The etch step (*Si)GeCl3 → *SiCl + GeCl2(g) (GeCl2 leaving; once the site has reacted with 2 HCl) on Si₀.₅Ge₀.₅(100)-(2×1):Cl (one Cl per dimer atom) (Ge center with initial d(Ge–Cl) = 2.15, 2.16, 2.16 Å and d(Ge–Si) = 2.45 Å, breaking both the 2.16 and 2.45 Å bonds, cell area 1.22 nm²) was studied in rev-vdW-DF2//r2SCAN+rVV10 (remark: not checked against measurements; includes the strain of a crowded layer; may include the relief of strain in an etched pit; one random arrangement of the alloy), where its reaction energy (to the adsorbed products, before desorption) equals -0.37 eV.
H* + TiF₂* → HF* + TiF* on Al-terminated Al₃Ti(110) was studied in RPBE//rev-vdW-DF2 (remark: this method puts whole depositions too far uphill), where its reaction energy (each species adsorbed separately) equals 1.53 eV.
Within r2SCAN+rVV10, the reaction [C2H2N3]H* + Hf(NMe2)4 → [C2H2N3]Hf(NMe2)3* + HNMe2 (Hf(NMe2)4 = tetrakis(dimethylamido)hafnium) at a full inhibitor layer of 1,2,4-triazole (bound by triazole → C2H3N3*; 3.8 per nm²), less one molecule per cell, on bare (0001) face of ruthenium (in-plane cell area 1.57 nm²) (remark: not checked against measurements; the separated products may be too high) is found to have a reaction energy (from the separated reactants to the separated products) of -1.92 eV.
Within r2SCAN+rVV10//rev-vdW-DF2, the reaction SiBr* → Br* + Si* on Si-terminated C49-TiSi2(021) (axes a < c < b) (remark: not checked against measurements) is found to have a reaction energy (each species adsorbed separately) of -0.28 eV.
The reaction SiMe2(C2H4CF3)(NMe2) → C7H15F3NSi* + H* (by C-H scission; SiMe2(C2H4CF3)(NMe2) = (dimethylamino)dimethyl(3,3,3-trifluoropropyl)silane) on bare (110) face of tungsten (in-plane cell area 1.13 nm²) was studied in r2SCAN+rVV10 (remark: not checked against measurements), where its reaction energy (from the separated reactants to the adsorbed products, with the surface annealed) equals -2.58 eV.
CHCHCHC* → CHCHC* + CH* on Rh(111) was studied in optB88-vdW//rev-vdW-DF2 (remark: not checked against measurements), where its reaction energy (each species adsorbed separately) equals 0.00 eV.
Within optB88-vdW//rev-vdW-DF2, surface decomposition of SiICH₃* to SiCH₃* + I* on the Si termination of NbSi₂(101̄2) (remark: not checked against measurements) is found to have a reaction energy (each species adsorbed separately) of -0.93 eV.
the reaction ScCp3* + H* → ScCp2* + CpH* on Al/Sc-terminated Al3Sc(111) was studied in r2SCAN+rVV10//rev-vdW-DF2 (remark: this method puts whole depositions too far uphill), where its reaction energy (each species adsorbed separately) equals 0.03 eV.
The reaction O-Sn(NMe2)3* + O → O-Sn(NMe2)2(NMeCH2)* + OH (hydrogen abstraction by a radical; following O-H* + Sn(NMe2)4 → O-Sn(NMe2)3* + HNMe2; the grafted Sn is bonded to one O of the surface) on low-cristobalite SiO₂(101) with 4.9 single silanol groups per square nanometre (in-plane supercell area 1.63 nm²) was studied in rev-vdW-DF2//r2SCAN+rVV10 (remark: not checked against measurements; other bonds change too), where its reaction energy (from the separated reactants to the separated products) equals -1.43 eV.
Within r2SCAN+rVV10//rev-vdW-DF2, CH₃CH(CH)OH(ads) → CH₃CH(C)OH(ads) + H(ads) on the Co(0001) surface (remark: not checked against measurements) is found to have a reaction energy (each species adsorbed separately) of -0.12 eV.
Within rev-vdW-DF2, the conversion of the SiCl₂OC(CH₃)(CHC(CH₃)(O)) adsorbate to acetylacetonate and SiCl₂ adspecies at the Ru/Si-terminated (110) surface of the CsCl-type phase of RuSi (acac: acetylacetonate) (remark: not checked against measurements) is found to have a reaction energy (each species adsorbed separately) of 0.64 eV.
metal–ligand bond scission in the adsorbed Mo(acac)3 precursor giving surface-bound Mo(acac)2 and acac species on Mo(110) (acac: acetylacetonate) was studied in optB88-vdW//rev-vdW-DF2 (remark: this method puts whole depositions too far uphill), where its reaction energy (each species adsorbed separately) equals -0.97 eV.
the MoI₄ + SiI₃ → MoI₃ + SiI₄ reaction with all species adsorbed on Si-terminated Mo₅Si₃(110) was studied in rev-vdW-DF2 (remark: this method puts whole depositions too far uphill), where its reaction energy (each species adsorbed separately) equals -2.11 eV.
Within PBE0-D3(BJ) on r2SCAN+rVV10 geometries, the reaction Sr-O + H2O → Sr-OH + H-O of one molecule with one Sr-O bond in SrTiO₃ (amorphous) (one 2.76 Å bond, chosen for its low-lying saddle point, between the attacked Sr (bonded to 7 O) and the leaving O (bonded to 2 Ti and 2 Sr, at 93°, 95° and 135° to the bond)) (remark: the same calculation in r2SCAN+rVV10 missed its lab check on reaction energies; a learned potential made the glass; other bonds change too; the search is unsure in glasses with a metal; the attacked bond doesn't fully break) is found to have a reaction energy (from the free gas and the empty glass, negative if favourable) of -0.71 eV.
The reaction Si-F + NH3 → Si-NH2 + HF of one molecule with one Si-F bond in fluorosilicate glass (SiOF) with 7% F (modelled as Si36F8O68) (mean over 3 typical bonds) was studied in r2SCAN+rVV10 (remark: this method missed its lab check on reaction energies; the glass is a bond-switching model), where its reaction energy (from the free gas and the empty glass, with the by-product removed to the gas, negative if favourable) equals 0.78 eV.
Within rev-vdW-DF2//r2SCAN+rVV10, the etch step (*Si)GeHCl2 → *SiCl + GeHCl(g) (GeHCl leaving) on Si(111), with one H on each top Si atom (1.15 nm² cell) (remark: r2SCAN+rVV10 missed its lab check on desorption) is found to have a reaction energy (to the separated products) of 1.17 eV and a desorption energy of the gaseous product of 0.44 eV.
bond scission in MoO(OH)* to give MoO* and OH* on a β-Mo₂N(001) slab terminated by Mo and N atoms was studied in RPBE//rev-vdW-DF2 (remark: this method puts whole depositions too far uphill), where its reaction energy (each species adsorbed separately) equals 1.39 eV.
The reaction OH* + BuSH → SBu* + H2O (BuSH = butanethiol) on amorphous Si2N2O with 1.7 NH2, 3.4 OH and 3.4 NH per nm² (1.18 nm² cell) was studied in ωB97M-V//r2SCAN+rVV10 (remark: not checked against measurements; its edge-sharing tetrahedra may be unusually reactive; one patch of a glass that a learned potential made; the slab has a lower form), where its reaction energy (from the separated reactants to the adsorbed products) equals -0.30 eV, its reaction energy (from the separated reactants to the separated products) equals 0.26 eV and its desorption energy of the gaseous product equals 0.56 eV.
the dissociation step *AlH(CH₂CHCH₂) → *AlH + *CH₂CHCH₂ on the (110) facet of RhAl terminated by both Al and Rh was studied in rev-vdW-DF2 (remark: this method puts whole depositions too far uphill), where its reaction energy (each species adsorbed separately) equals -0.09 eV.
Within optB88-vdW//r2SCAN+rVV10, the reaction MoCl5 → MoCl4* + Cl* on clean (100) surface of TiC (in-plane cell area 1.21 nm²) (remark: not checked against measurements) is found to have a reaction energy (from the separated reactants to the adsorbed products) of -4.45 eV.
the reaction CH3CHCHN(CH3)CH3* → N(CH3)2* + CH3CHCH* on Ni/Si-terminated NiSi(111) was studied in optB88-vdW//rev-vdW-DF2 (remark: not checked against measurements), where its reaction energy (each species adsorbed separately) equals -0.95 eV.
Within rev-vdW-DF2//r2SCAN+rVV10, the reaction N-H* + Hf(NMe2)4 → N-Hf(NMe2)3* + HNMe2 (Hf(NMe2)4 = tetrakis(dimethylamido)hafnium) at a full inhibitor layer of HCOOH (bound by HCOOH + NH2* → CHO2* + NH3; 4.3 per nm²) on amorphous Si3N4 with 4.3 NH2 and 4.3 NH per nm² (1.16 nm² cell) (remark: not checked against measurements; its edge-sharing tetrahedra may be unusually reactive; one patch of a glass that a learned potential made; the slab has a lower form) is found to have a reaction energy (from the separated reactants to the adsorbed products) of -1.01 eV.
Within rev-vdW-DF2, the reaction Ir(CH₂CHCHCH₂)* + O* → Ir(CH₂CHCCH₂)* + OH* on the Ir(211) surface (remark: this method puts whole depositions too far uphill) is found to have a reaction energy (each species adsorbed separately) of 0.40 eV.
Within r2SCAN+rVV10, the reaction [C2H3O2]* + MoCl5 → Cl* + [C2H3O2]MoCl4* at a full inhibitor layer of acetic acid (bound by AcOH + OH* → C2H3O2* + H2O; 3.9 per nm²) on amorphous Ta2O5 with 4.7 OH per nm² (1.27 nm² cell) (remark: not checked against measurements; in the adsorbed product the ligand only bridges to the surface; one patch of a glass that a learned potential made; other bonds change too; the slab has a lower form) is found to have a reaction energy (from the separated reactants to the adsorbed products) of -1.57 eV.